ThRhAl (P-62m), (10-10) surface, 12.3 Å film by r²SCAN+SOC => N(E) within ~0.2 eV of EF 0.655 states/eV per atom
Cr2NCl (P3m1) by PBE (remark: doubtful) => N(E) within ~0.2 eV of EF 1.095 states/eV per atom, avg. Fermi velocity vF 1.443 10⁵ m/s
rhodium by LDA => N(E) within ~0.2 eV of EF 1.349 states/eV per atom, avg. Fermi velocity vF 5.925 10⁵ m/s
NbSSe (R3m), free-standing 2D crystal, 1L nanosheet by PBE+D3(BJ) => N(E) within ~0.2 eV of EF 0.904 states/eV per atom
titanium monosilicide (Cmmm), (010) face, 8.4 Å thick by revPBE => N(E) within ~0.2 eV of EF 0.860 states/eV per atom
TeSe (P4/mmm), (110) face, 8.6 Å thick by PBEsol (remark: doubtful) => N(E) within ~0.2 eV of EF 0.654 states/eV per atom
δ-WN (P-6m2) by LDA => N(E) within ~0.2 eV of EF 0.489 states/eV per atom, avg. Fermi velocity vF 7.355 10⁵ m/s
tantalum monosulfide (P-6m2), (11-20) face, 8.2 Å thick by BLYP => N(E) within ~0.2 eV of EF 0.742 states/eV per atom
FeCoNi2 (Pmmm), (110) surface, 4.0 Å film by LDA => N(E) within ~0.2 eV of EF 1.072 states/eV per atom, degree of spin polarisation around EF -58.76 %, maximum local spin moment 2.672 μB
Ni2MgSn (Fm-3m), (110) surface, 6.5 Å film by PBE+rVV10L => N(E) within ~0.2 eV of EF 0.597 states/eV per atom
gamma''-NbNi3 (I4/mmm), (100) face, 3.6 Å thick by PBEsol => N(E) within ~0.2 eV of EF 1.509 states/eV per atom
Ta3CN2 (Amm2), (010) face, 9.2 Å thick by RPBE => N(E) within ~0.2 eV of EF 0.482 states/eV per atom
HfTiGeSi3 (C2), (100) face, 6.4 Å thick by PBE => N(E) within ~0.2 eV of EF 0.564 states/eV per atom
RuNi (R-3m) by PW91 => N(E) within ~0.2 eV of EF 1.417 states/eV per atom
L12 Mg3Sn, (111) face, 5.1 Å thick by WC (remark: doubtful: the k-mesh, or the interpolation on it, may be too coarse) => N(E) within ~0.2 eV of EF 0.620 states/eV per atom
HfSeTe (P3m1), free-standing 2D crystal, layer count 2 by PBE => N(E) within ~0.2 eV of EF 0.219 states/eV per atom
TiCrS4 (P2/m) by rev-vdW-DF2 => N(E) within ~0.2 eV of EF 0.392 states/eV per atom, degree of spin polarisation around EF 68.68 %, maximum local spin moment 2.202 μB
MnP-type zirconium monotelluride, (010) face, 7.6 Å thick by WC => N(E) within ~0.2 eV of EF 0.652 states/eV per atom
In2GaN2As (Imm2), (010) face, 3.7 Å thick by LDA (remark: doubtful) => N(E) within ~0.2 eV of EF 0.052 states/eV per atom
CuAl3 (Pm-3m), (111) surface, 9.0 Å film by PBEsol => N(E) within ~0.2 eV of EF 0.376 states/eV per atom
VNbO4 (I41md), (110) surface, 9.4 Å film by PBE => N(E) within ~0.2 eV of EF 0.396 states/eV per atom, degree of spin polarisation around EF 94.79 %, maximum local spin moment 1.770 μB
ScZr2C3 (I4/mmm), (001) face, 6.9 Å thick by rev-vdW-DF2 => N(E) within ~0.2 eV of EF 0.470 states/eV per atom
ordered Ta0.5Nb0.5C (R-3m), (11-20) face, 6.3 Å thick by PBEsol => N(E) within ~0.2 eV of EF 0.415 states/eV per atom
Ag3Pt (Pm-3m), (111) face, 9.3 Å thick by LDA (remark: doubtful) => N(E) within ~0.2 eV of EF 0.371 states/eV per atom